Calculations on an O atom (bonded to 2 Ga and 1 Zn at 1.84 to 2.05 Å) in a-Ga-Zn-O (cation ratio Ga:Zn = 2:1) (quenched, defect-free, sample ID 3) with LAK on r2SCAN geometries (remark: such values missed their lab check; a learned potential made the glass) yield a quadrupole coupling C_Q of ¹⁷O of 5.97 MHz.
Calculations on the gas-phase dissociative ionization e⁻ + Hf(OMe)4(OMe2) → Hf(OMe)3(OMe2)⁺ + OCH3 + 2 e⁻ with ωB97M-V//ωB97X-D3(BJ) (remark: not checked against measurements) yield a thermochemical threshold energy at 0 K of 9.17 eV.
With dielectric-dependent range-separated hybrid r2SCAN, we obtain for chromium atom replacing molybdenum in a free-standing 2H-MoTe2 monolayer (remark: a charge is only barely stable; such values missed their lab check) a transition level above valence band (+1/0) of 0.12 eV, a transition level below conduction band (+1/0) of 1.78 eV and a transition level relative to the vacuum level (+1/0) of -5.28 eV.
Calculations on inward migration of B at the Si-terminated h-MoSi2(10-11) surface (θ_B = 1.4 atoms/nm², lowest surface minimum → lowest subsurface minimum ≤ 2.15 Å deep) with BEEF-vdW on rescaled rev-vdW-DF2 geometries (remark: not checked against measurements) yield an overall barrier (without zero-point energy) of 1.22 eV.